compound  space group  system  method  remark  electron affinity [eV]
ZnAlSbTe  R3m  (11-20) surface, slab thickness = 4.3 Å  LAK  -  3.3
Mg2Sc2MnS6  -  (110) film, about 10 Å thick (on the ordered crystal's own axes), with Se for the outermost S  r2SCAN  -  4.1
VPtSe4  C2/m  two-dimensional structure, number of layers: 1  rVV10  doubtful: the cells may differ in a second way, such as a distortion that only some of them made, so their differences needn't come from the stated change  4.9
In4P3Sb  -  (11-20) film, about 11 Å thick ({110} on the underlying cubic axes)  HSE06  -  3.9
MgZn2S2Te  Imm2  (100) surface, slab thickness = 8.0 Å  TASK  -  2.3
TiHf2S6  P-31m  sheet, 1 layer  HSE06  -  5.2
In2S2Se  -  two-dimensional structure  PBEsol+D3(BJ)  -  5.9
Ga2AlAsSe3  Cm  (010) surface, slab thickness = 7.7 Å  LDA  doubtful: the cells may differ in a second way, such as a distortion that only some of them made, so their differences needn't come from the stated change  4.3
Na2Li2HfO4  C2/m  (001) surface, 18.4 Å film  BEEF-vdW  -  1.8
NaH3O2  Pbca  two-dimensional structure, number of layers: 1  optB88-vdW  -  1.2
Mg2SeTe  R3m  (11-20) surface, slab thickness = 10.9 Å  TASK  -  2.2
Li4BaBi2  R-3m  (10-10) surface, 7.0 Å film  HSE06  doubtful: the cells may differ in a second way, such as a distortion that only some of them made, so their differences needn't come from the stated change  2.8
K2AuCoO4  Amm2  (010) surface, slab thickness = 8.8 Å  HISS  -  1.5
Sr2AlGeP  P2_1/m  (010) surface, slab thickness = 8.5 Å  HSE06  -  2.4
SnZnSeTe  -  neutral Sn-on-Zn antisite in a sheet, 36-atom cell  SOGGA  doubtful  4.7
Sb2OS2  Cmc21  (100) surface, 7.7 Å film  rSCAN  doubtful: the cells may differ in a second way, such as a distortion that only some of them made, so their differences needn't come from the stated change  4.0
SrO  -  (10-11) thin film, ~15 Å thick, outermost O replaced by Se  LDA  -  5.6
Rb4SeTe  R-3m  (11-20) surface, slab thickness = 5.8 Å  TM  -  1.5
TiS3  -  neutral Ti-on-S antisite (4-fold site) in a sheet, 32-atom cell  HSE12s  doubtful  5.7
Ba2Se3  Cmc2_1  (010) surface, slab thickness = 13.2 Å  HSE12  -  2.3
KCuTe  P-6m2  (11-20) surface, 11.0 Å film  PBEsol  -  2.7
Cd2OSe  Cmc2_1  (100) surface, slab thickness = 7.5 Å  r²SCAN+D3(BJ)-ATM  -  4.5
Mo2SSe2Te  Cm  two-dimensional structure, 3 monolayers  rVV10  doubtful  3.8
AlB3As4  R3m  (11-20) surface, slab thickness = 8.7 Å  SG4  -  4.6
BiSb2GaTe6  P1  two-dimensional structure, 2 monolayers  rVV10  -  4.7
InAlTe3  Cc  (010) surface, 6.4 Å film  r2SCAN  -  4.3
CuSnSbSe3  P2_1/m  (010) surface, slab thickness = 4.0 Å  r2SCAN  -  4.2
Ag2Cr2SiS6  C2/m  (010) surface, slab thickness = 10.2 Å  PBEsol  not the ground state  4.8
TiIrGe  Pnma  (010) surface, slab thickness = 7.9 Å  MS-B86bl  -  4.3
SrSnS2  Cm  (010) surface, slab thickness = 11.7 Å  r2SCAN  -  2.2
Ag2PdF4  P2_1/c  (010) surface, slab thickness = 8.7 Å  LDA  -  5.1
PbSnS2  Pmmn  (010) surface, 5.8 Å film  r2SCAN  -  2.8